Calculated properties

compound, system, theory, remark, result
free pair of neutral iodine and barium atoms, "lowest state found, impact parameter b = 0, vs. Ecm", scalar-relativistic LDA, not checked against measurements, minimum approach distance at an energy of 1 eV 2.240 Å; minimum approach distance at an energy of 3 eV 2.153 Å; minimum approach distance at an energy of 10 eV 1.963 Å; minimum approach distance at an energy of 30 eV 1.699 Å; minimum approach distance at an energy of 100 eV 1.343 Å; minimum approach distance at an energy of 300 eV 1.032 Å
bare TiN(100), "reaction [C6H5N]H* + Ru(EtCp)(dmpd) → [C6H5N]Ru(EtCp)* + Hdmpd (Ru(EtCp)(dmpd) = (2,4-dimethylpentadienyl)(ethylcyclopentadienyl)ruthenium) at a full inhibitor layer of aniline (bound by aniline → C6H6N* + ½ H2; 4.5 per nm²), 1.78 nm² cell, gas at 10 Pa", transition-state theory on optB88-vdW//r2SCAN+rVV10, "not checked against measurements; from a constrained structure, not a true saddle; its electronic state is in doubt; with estimated vibrations", log10 of the forward rate constant from the adsorbed state (s⁻¹) at 250 °C -54.4
surface step Ru(CH2CHCH2)2* + O* → Ru(CH2CHCH2)* + CH2CHCH2O* on the (0001) face of ruthenium, -, optB88-vdW//rev-vdW-DF2, "the same calculation in rev-vdW-DF2 missed its lab check; the path may rise further; a lower path, on which other bonds change too, may exist; the barrier may be far too high, as the path may not begin at the reactant's lowest pose; only an estimate, as no saddle converged", Ea relative to separately adsorbed reactants 1.67 eV
free pair of neutral lithium and indium atoms, "zero of energy at infinitely separated atoms, lowest electronic state obtained", scalar-relativistic Hartree-Fock, not checked against measurements, interaction energy ΔE_int at 0.35 Å 864.8 eV; interaction energy ΔE_int at 0.4 Å 611.1 eV; interaction energy ΔE_int at 0.45 Å 445.5 eV; interaction energy ΔE_int at 0.5 Å 334.7 eV; interaction energy ΔE_int at 0.6 Å 202.5 eV; interaction energy ΔE_int at 0.7 Å 128.1 eV